DFT results

Within scalar-relativistic r²SCAN, a pair of neutral Rh and Sb atoms in vacuum (lowest electronic state found, spin-unrestricted) is found to have a ⟨S²⟩(R = 1.4 Å) of 2.01, a ⟨S²⟩(R = 1.5 Å) of 0.00, a ⟨S²⟩(R = 1.6 Å) of 0.00, a ⟨S²⟩(R = 1.8 Å) of 0.00, a ⟨S²⟩(R = 2 Å) of 0.00 and a ⟨S²⟩(R = 2.2 Å) of 0.03.

Within r²SCAN on HSE06 geometries, a nitrogen–vacancy defect pair (N<sub>O</sub>–V<sub>Al</sub>) in alpha-alumina (space group R-3c) (charge -1, spin 1/2, about C1 symmetry, nucleus: O with 4 Al at 1.84 to 1.94 Å, 2.42 Å from the atom with the most spin) (remark: in a test radical the isotropic part was over 25% off the all-electron value) is found to have a ¹⁷O Fermi contact term of -12.9 MHz and a ¹⁷O anisotropic hfi parameter (A∥ − a)/2 of -5.24 MHz.

Within r²SCAN + spin-orbit coupling + Boltzmann transport with a constant mean free path, Li2MgTl (space group Fm-3m) (r2SCAN structure) (remark: not checked against measurements) is found to have a transverse orbital magnetoresistance Δρ/ρ at Bλ = 100 T nm (averaged over three axes) of 0.51 %, a transverse orbital magnetoresistance Δρ/ρ at Bλ = 1000 T nm (averaged over three axes) of 27 %, an orbital LMR at B × MFP = 100 T nm (mean of three axes) of 0.30 % and an orbital LMR at B × MFP = 1000 T nm (mean of three axes) of 15 %.

Within DD-PBE0 on HSE06 geometries, a gold–carbon defect pair (Au<sub>Si</sub>–C<sub>i</sub>) in diamond cubic silicon (charge -2, spin 1/2, about Cs symmetry, nucleus: Si with 1 C at 1.81 Å and 3 Si at 2.34 to 2.42 Å, 1.81 Å from the atom with the most spin) (remark: another electronic state than HSE06's; the isotropic part lacks core polarization) is found to have an isotropic ²⁹Si hyperfine parameter A<sub>iso</sub> of 7.64 MHz and a ²⁹Si anisotropic hyperfine parameter b (with A∥ = a + 2b) of -0.08 MHz.

an O vacancy near the interface of amorphous SiO2 on amorphous InGaZnO4 (model 2) (0.5 Å into the amorphous InGaZnO4 from interface 2, at a site bonded to 2 In + 1 Si, Fermi level at the VBM of amorphous InGaZnO4, against O2 molecules) was studied in r²SCAN (remark: one site in one model; not checked against measurements), where its defect formation energy E<sub>f</sub> for q = +1 equals 3.99 eV and its defect formation energy E<sub>f</sub> for q = 0 equals 5.10 eV.

electron-attachment-induced dissociation of gaseous TeH into H⁻ and a neutral tellurium atom was studied in r²SCAN-D4//ωB97X-D3(BJ) (remark: not checked against measurements), where its thermodynamic threshold (T = 0 K) equals 2.07 eV.

Within r²SCAN, Sb substituting for Si at the coincidence interface of tetragonal MoSi2(110) with Ti-terminated TiN(111) (one solute atom per 0.71 nm², matched at 4:9 surface cells, rotated by 0.1°, TiN strained by 0.9% and 0.6%) (remark: not checked against measurements; an idealized interface, with no sites tried inside the TiN; the conductor would break within itself first) is found to have an impurity segregation energy to the cleaved TiN face from substitutional solution in bulk MoSi<sub>2</sub> (negative favours segregation) of -3.21 eV.

Within PBE0-D3(BJ), the gas-phase reaction GeMe3(NHiPr) → GeMe3(NH2) + propene (remark: not checked against measurements) is found to have a reaction enthalpy at 298 K of 74.4 kJ/mol and a reaction entropy at 298 K and 1 bar of 181 J/(mol K).

the tetragonal (P42/nmc) phase of ZrO<sub>2</sub> doped with Fe on 12.5% of cation sites, with 3.12% of the O sites vacant for charge compensation (stress-free, one quasi-random Zr28Fe4O62 cell) was studied in r²SCAN+rVV10 (remark: the tetragonal cell is distorted, and is tetragonal only on average), where its average transverse effective charge Z*<sub>T</sub> of Fe equals 3.56 e, its average transverse effective charge Z*<sub>T</sub> of Zr equals 5.41 e and its average transverse effective charge Z*<sub>T</sub> of O equals -2.67 e.

Within r²SCAN+rVV10//rev-vdW-DF2, an adlayer of (CH3)3CN on W(110) (1.78 nm² cell) (remark: not checked against measurements; the surface itself rearranges; a forced packing, past saturation) is found to have an average formation energy ΔE<sub>form</sub> per adsorbed species at 4.5 adsorbates/nm², with gaseous CH<sub>4</sub>, NH<sub>3</sub> and H<sub>2</sub> as references of 1.96 eV and an average formation energy ΔE<sub>form</sub> per adsorbed species at 5.1 adsorbates/nm², with gaseous CH<sub>4</sub>, NH<sub>3</sub> and H<sub>2</sub> as references of 2.63 eV.

gaseous Co(CO)2(NO)(NCMe) (name: (acetonitrile)dicarbonyl(nitrosyl)cobalt) was studied in r²SCAN-D4//ωB97X-D3(BJ) (remark: not checked against measurements; the ion is at best metastable), where its adiabatic electron affinity E<sub>ea</sub> equals 0.59 eV and its E(neutral) − E(anion) at the anion's equilibrium geometry equals 1.20 eV.

Within r²SCAN, non-centrosymmetric orthorhombic HfO<sub>2</sub> (Pca2_1) with a cation-site Al fraction of 12.5%, a compensating O-site vacancy fraction of 3.12% and dopant clustering on adjacent sites (stress-free, Hf28Al4O62 cell) (remark: not checked against measurements) is found to have a mean optical dielectric constant of 4.48.

Within ωB97M-V//ωB97X-D3(BJ), I atom elimination from MoCl<sub>4</sub>I upon gas-phase electron capture to leave the MoCl<sub>4</sub>⁻ anion (remark: not checked against measurements; unsure, as CCSD(T) disagrees) is found to have a thermodynamic threshold (T = 0 K) of -2.58 eV.

rutile TiO2 with 1 La for Ti and 1 interstitial H in 8 formula units (lowest arrangement found, stress-free, space group P1, the ideal rutile cell's axes a ≤ b) was studied in PBEsol (remark: the same calculation in PBEsol on the r2SCAN+rVV10 structure missed its lab check; the rutile cell is partly reconstructed), where its high-frequency dielectric constant along a equals 5.45, its optical dielectric constant along the b axis equals 5.60 and its clamped-ion dielectric constant in the c direction equals 6.44.

Within r²SCAN, B substituted for Si at the (211) twin boundary of C11b-type WSi<sub>2</sub> (most stable site, one solute atom per 0.85 nm²) is found to have a r<sub>min</sub>(B–Si) measured from the solute of 2.22 Å, a r<sub>min</sub>(B–W) measured from the solute of 2.31 Å, a Bader charge of the B solute of -0.75 e and a volume of the Voronoi polyhedron around the B solute of 12.0 Å³.

the gas-phase dissociative ionization e⁻ + MoCp(CO)2 → MoCp(CO)⁺ + CO + 2 e⁻ was studied in PBE0-D3(BJ)//ωB97X-D3(BJ) (remark: not checked against measurements), where its thermodynamic threshold (T = 0 K) equals 8.62 eV.

Within ωB97M-V/SMD//B3LYP-D4, the wet-etch reaction in which aqueous OH⁻ breaks the Si-Si bond of silicon modeled as a SiF<sub>3</sub>-SiH<sub>3</sub> cluster (3 further explicit waters, etchant at 1 mol/L, associative path) (remark: this method missed its lab check) is found to have a largest free energy barrier at 25 °C measured from the reactants or any preceding minimum of 72.4 kJ/mol and a log10 of the per-bond transition state theory rate in s⁻¹ at 25 °C in 1 M etchant of 0.1.

HfCl3 (space group P63/mcm) was studied in rev-vdW-DF2 (remark: has imaginary modes; open d shells are described poorly without a U), where its energy change on transforming this structure into a C2/m polymorph equals 0.036 eV/atom and its energy change on transforming this structure into a P-1 polymorph equals 0.004 eV/atom.

Within r²SCAN with half a core hole, an O atom (neighbours Ga at 1.81 Å (which has 4 O), Ga at 1.82 Å (4 O), Zn at 1.98 Å (4 O)) in amorphous mixed oxide of indium, gallium and zinc in the atomic proportions 1:2:1 (defect-free, quenched sample 4, 1 eV broadening, energy scale calibrated to ZnO's measured peak) (remark: such values missed their lab check; a learned potential made the glass) is found to have an oxygen K-edge XAS onset (0.25 Mb cross-section threshold) of 532.96 eV, an E<sub>centroid</sub> (O K-edge XAS, 528–548 eV) of 539.43 eV, an energy of the 1st of 2 peaks in the oxygen K-edge X-ray absorption spectrum of 537.7 eV and an absorption peak position E<sub>peak</sub> at the O K edge (peak 2 of 2) of 541.2 eV.

1,2,4-triazole adsorbed on dried amorphous SiO2, with strained, exposed Si and 1.4 free OH per nm² (coverage 0.69 per nm², intact) was studied in HSE06-D3//r²SCAN+rVV10 (remark: the same calculation in r2SCAN+rVV10 missed its lab check; one small patch, and a learned potential made the glass; the surface is metastable, as it has a lower form), where its adsorption energy (negative if bound) equals -1.75 eV.

An N atom (bonded to 2 C and Zr, and to Ga of the surface) of intact adsorbed ZrCp(NMe2)3 on pristine am-InGaZnO<sub>4</sub> surface (coverage 0.86 per nm²) was studied in r²SCAN ΔSCF on r²SCAN+rVV10 geometries (remark: not checked against measurements; one small patch, and a learned potential made the glass; at best metastable, as a reacted form is lower), where its N 1s binding energy shift with respect to N bound to 2 C and one Zr in gas-phase CpZr(NMe2)3 equals 1.11 eV, its initial-state part of the N 1s shift (relative to N bonded to 2 C and Zr in gaseous ZrCp(NMe2)3) equals 2.16 eV and its final-state (screening) part of the N 1s shift (relative to N bonded to 2 C and Zr in gaseous ZrCp(NMe2)3) equals -1.05 eV.

halite-type Al<sub>0.83</sub>Sc<sub>0.17</sub>N with gadolinium replacing 12.5% of the host cations (stress-free, one quasi-random Al34Sc8Gd6N48 cell) was studied in HSE06 on r²SCAN+rVV10 geometries (remark: not checked against measurements; 4f levels left out), where its valence band top measured from that of the wurtzite phase, using anion alignment equals 1.01 eV and its lowest unoccupied level relative to that of the wurtzite phase, aligned at the anions equals -1.00 eV.

Within r²SCAN, a regular Si-Si bond with added 2 F near the interface of SiO2 on Si(001) (0.2 Å into the amorphous SiO2 from interface 2) (remark: one site in one model; not checked against measurements) is found to have a total binding energy with respect to 2 isolated F atoms (positive = stable), with the charge state held at 0 of 9.40 eV, a binding energy (positive if bound) relative to 2 free F atoms (Fermi level at the VBM of Si) of 9.40 eV, a binding energy (positive if bound) relative to 2 free F atoms (Fermi level at mid-gap of Si) of 9.40 eV and a binding energy (positive if bound) relative to 2 free F atoms (Fermi level at the CBM of Si) of 9.40 eV.

the CH<sub>2</sub>CHCHCHCHCH ring adsorbed on Cu(111) was studied in RPBE//rev-vdW-DF2 (remark: the same calculation in rev-vdW-DF2 missed its lab check), where its ΔE<sub>form</sub> (ref. CH<sub>4</sub>(g) and H<sub>2</sub>(g)) equals 8.28 eV.